r²SCAN+rVV10 predicts that Mg2La8P3S6 (space group P2/m) has a total magnetic moment per atom of 0.00 μ_B/atom.
r²SCAN with the gap of HSE06, with independent particles predicts that Nb3TiO6 (space group P6_322) has an optical constant k of the film at 365 nm of 1.29 and a 365 nm refractive index (RI) of the film of 3.48.